compound, space group, method, result
tetragonal CoIr3 intermetallic, "I4/mmm, #139", r2SCAN, D(E_F) with spin-orbit interaction 0.76 per eV per atom; E_coh (SOC) 5.95 eV/atom
Nb5ZnSb2, I4/mcm, r2SCAN, D(E_F) with spin-orbit interaction 0.61 per eV per atom
hexagonal LaVSn3 intermetallic, "P6_3/mmc, #194", r2SCAN, D(E_F) with spin-orbit interaction 0.06 per eV per atom
tetragonal hafnium nickel germanide Hf4NiGe, "I422, #97", r2SCAN, D(E_F) with spin-orbit interaction 1.20 per eV per atom
monoclinic sodium lead manganese chloride NaPb2MnCl8, "P2/m, #10", r2SCAN+U+rVV10, D(E_F) with spin-orbit interaction 0.20 per eV per atom
CaMnSbO6, P-31c, r2SCAN+U, D(E_F) with spin-orbit interaction 0.58 per eV per atom
tetragonal Mg4Au3Zn intermetallic, "P4/mmm, #123", r2SCAN, D(E_F) with spin-orbit interaction 0.29 per eV per atom
orthorhombic TiIr intermetallic, "Amm2, #38", r2SCAN, D(E_F) with spin-orbit interaction 0.83 per eV per atom; E_coh (SOC) 6.44 eV/atom
orthorhombic platinum gallium antimonide Pt3Ga2Sb, "Cmcm, #63", r2SCAN, D(E_F) with spin-orbit interaction 0.40 per eV per atom
Sc4Rh3Au, P4/mmm, r2SCAN, D(E_F) with spin-orbit interaction 0.35 per eV per atom
monoclinic CaAu2Al3 intermetallic, "C2/m, #12", r2SCAN, D(E_F) with spin-orbit interaction 0.34 per eV per atom
GaSnBi2, P4/mmm, r2SCAN+rVV10, D(E_F) with spin-orbit interaction 0.63 per eV per atom
orthorhombic Sr2MgAu intermetallic, "Amm2, #38", r2SCAN, D(E_F) with spin-orbit interaction 0.65 per eV per atom
orthorhombic USe2Br, "Cmcm, #63", r2SCAN+rVV10, D(E_F) with spin-orbit interaction 0.42 per eV per atom
orthorhombic TiCu5Au6 intermetallic, "Immm, #71", r2SCAN, D(E_F) with spin-orbit interaction 0.38 per eV per atom
monoclinic cesium thorium plutonium selenide Cs3ThPu2Se6, "C2/m, #12", r2SCAN+rVV10, D(E_F) with spin-orbit interaction 0.82 per eV per atom
HfFe4Sb, F-43m, r2SCAN, D(E_F) with spin-orbit interaction 0.22 per eV per atom
K3PbCe2S6, C2/m, r2SCAN+rVV10, D(E_F) with spin-orbit interaction 0.90 per eV per atom
Zr5Sn3N, P63/mcm, r2SCAN, D(E_F) with spin-orbit interaction 0.50 per eV per atom
tetragonal lanthanum scandium platinum germanide La2ScPt3Ge4, "P-4m2, #115", r2SCAN, D(E_F) with spin-orbit interaction 0.40 per eV per atom
SrIrAl3, Imma, r2SCAN, D(E_F) with spin-orbit interaction 0.27 per eV per atom
HfCo6Ga5, Cmmm, r2SCAN, D(E_F) with spin-orbit interaction 0.28 per eV per atom
HfPt2, Cmcm, r2SCAN, D(E_F) with spin-orbit interaction 0.58 per eV per atom; E_coh (SOC) 6.53 eV/atom
rhombohedral titanium telluride TiTe2, "R-3m, #166", r2SCAN+rVV10, D(E_F) with spin-orbit interaction 0.43 per eV per atom
tetragonal Hf2Ni3PdAl2 intermetallic, "P-4m2, #115", r2SCAN, D(E_F) with spin-orbit interaction 0.64 per eV per atom
orthorhombic cesium plutonium bromide Cs3Pu2Br7, "Cmmm, #65", r2SCAN+rVV10, D(E_F) with spin-orbit interaction 0.23 per eV per atom
orthorhombic Sr2CaPt intermetallic, "Cmcm, #63", r2SCAN+rVV10, D(E_F) with spin-orbit interaction 0.39 per eV per atom
YTaCo4B4, P4/mmm, r2SCAN, D(E_F) with spin-orbit interaction 0.50 per eV per atom; E_coh (SOC) 5.96 eV/atom
monoclinic tantalum niobium telluride Ta2NbTe6, "C2/m, #12", r2SCAN+rVV10, D(E_F) with spin-orbit interaction 0.38 per eV per atom
tetragonal Cu2AuGeSe4, "I-42m, #121", r2SCAN, D(E_F) with spin-orbit interaction 0.62 per eV per atom
tetragonal LaPt2Ga2 intermetallic, "I4/mmm, #139", r2SCAN, D(E_F) with spin-orbit interaction 0.65 per eV per atom
orthorhombic Ca3Cu2Sn3 intermetallic, "Cmcm, #63", r2SCAN, D(E_F) with spin-orbit interaction 0.35 per eV per atom